Computed values

Crystal & Theory & Remark & Result \\
\hline
P21/c Bi2O3(010) on I4/mmm Ba2ZrO4(110) & r²SCAN+rVV10 & - & work of separation 0.781 J/m²; shortest distance across 2.09 Å; interface dipole -0.905 eV \\
Be$_{2}$C(111) covered by hexagonal MoTe$_{2}$(0001) & r²SCAN+rVV10 & - & work of separation 0.410 J/m²; shortest distance across 3.18 Å; interface dipole 0.596 eV \\
hexagonal BN(0001) covered by CsS(011) & r²SCAN+rVV10 & - & work of separation 0.230 J/m²; shortest distance across 3.35 Å; interface dipole -0.292 eV \\
BaZnOS(010) covered by BaZnO$_{2}$(01$\bar{1}$2) & r²SCAN+rVV10 & - & work of separation 1.03 J/m²; shortest distance across 2.56 Å; interface dipole -0.629 eV \\
junction between β-Al$_{0.75}$In$_{0.5}$Ga$_{0.75}$O$_{3}$ and β-AlGaO$_{3}$ grown on β-Ga$_{2}$O$_{3}$(001) & a dielectric-dependent hybrid + SOC & - & electron barrier from the first layer into the second 0.813 eV; calculated first layer's gap 4.99 eV; calculated second layer's gap 6.04 eV \\
InAs(111)A covered by BaTe$_{2}$(100) & r²SCAN+rVV10 & - & work of separation 0.830 J/m²; shortest distance across 2.75 Å; interface dipole -0.250 eV \\
Im-3m W(110) on P-4m2 CdZnTe2(100) [zincblende (110)] & r²SCAN+rVV10 with HSE06 band edges & this method failed a lab check: a barrier's change between two metals on one substrate & electron barrier -0.0175 eV; hole barrier 1.55 eV \\
MgAl$_{2}$Se$_{4}$(0001) covered by PrMg(110) & r²SCAN+rVV10 & - & shortest distance across 3.12 Å; interface dipole 0.112 eV \\
Y$_{3}$Ge$_{4}$(001) covered by TaAs$_{2}$(100) & r²SCAN+rVV10 & - & work of separation 2.20 J/m²; shortest distance across 2.49 Å; contact potential 0.849 eV \\
F-43m CdTe(100) on P43212 Y2Ge2O7(001) & r²SCAN+rVV10 & - & shortest distance across 2.19 Å \\
Si(111) covered by BeS(111)B, coincidence cell 3 & r²SCAN+rVV10 with HSE06 band edges & - & valence offset (film less substrate) -1.67 eV; conduction offset (film less substrate) 1.29 eV \\
CuBS$_{2}$(101) covered by Pt$_{3}$Si(110) & r²SCAN+rVV10 with HSE06 band edges & this method failed a lab check: a barrier's change between two metals on one substrate & electron barrier 1.84 eV; hole barrier 0.894 eV \\
Ca$_{2}$Al$_{2}$O$_{5}$(110) covered by VH$_{2}$(111), coincidence cell 2 & r²SCAN+rVV10 with HSE06 band edges & this method failed a lab check: a barrier's change between two metals on one substrate & electron barrier 3.63 eV; hole barrier 1.66 eV \\
AlAsO$_{4}$(0001) covered by Ir(111) & r²SCAN+rVV10 & this method failed a lab check: work of separation & work of separation 1.08 J/m² \\
Li$_{3}$NbO$_{4}$(100) covered by Au(100) & r²SCAN+rVV10 & - & shortest distance across 2.62 Å; interface dipole 1.35 eV \\
InSb(110) covered by MgBr$_{2}$(0001) & r²SCAN+rVV10 with HSE06 band edges & - & valence offset (film less substrate) -3.37 eV; conduction offset (film less substrate) 2.00 eV \\
TiO$_{2}$(100) [P4$_{2}$/mnm] covered by FeF$_{2}$(101) & r²SCAN+rVV10 & - & work of separation 1.71 J/m²; shortest distance across 1.94 Å; interface dipole -1.22 eV \\
SrH$_{2}$(001) covered by HfGe$_{2}$(010), coincidence cell 3 & r²SCAN+rVV10 & this method failed a lab check: work of separation & work of separation 1.44 J/m² \\
AlGa$_{3}$N$_{4}$(010) [wurtzite (11-20)] covered by Bi$_{2}$TeO$_{6}$(010) & r²SCAN+rVV10 & - & work of separation 2.97 J/m²; shortest distance across 1.79 Å; interface dipole 0.946 eV \\
WO$_{3}$(001) covered by TiGa$_{3}$(001) & r²SCAN+rVV10 & this method failed a lab check: work of separation & work of separation 1.72 J/m² \\
Pm-3m LuPd(100) on I4/mcm BaTe2(112) & r²SCAN+rVV10 with HSE06 band edges & this method failed a lab check: a barrier's change between two metals on one substrate & electron barrier 0.458 eV; hole barrier 0.622 eV \\
BaSrTi$_{2}$O$_{6}$(100) [perovskite (110)] covered by rhombohedral BaTiO$_{3}$(11$\bar{2}$0) & r²SCAN+rVV10 & - & work of separation 2.89 J/m²; shortest distance across 1.93 Å \\
R-3 Pd20Te7(11-20) on P42/nmc ZrO2(001) & r²SCAN+rVV10 & this method failed a lab check: work of separation & work of separation 0.689 J/m² \\
InAs(111)A covered by WSe$_{2}$(0001) & r²SCAN+rVV10 & - & work of separation 0.349 J/m²; shortest distance across 3.30 Å; interface dipole -0.167 eV \\